With SevenNet-l3i5 (machine-learned potential), we obtain for tetragonal BaSrLa<sub>2</sub>Cu<sub>2</sub>B<sub>2</sub>O<sub>10</sub> (space group P4) a volume of 13.1 Å³/atom.
With GGA-PBEsol, we obtain for the point defect Pb<sub>Ga</sub> in rhombohedral ScIn<sub>2</sub>GaO<sub>6</sub> (space group R3) (1 out of 4) (remark: doubtful) a net spin moment of the cell of 0.923 μB.